{"compound": "TaWV2S8", "space_group": "Pmm2", "method": "HSE06+D3(BJ)", "computed band-gap energy [eV]": 0.00}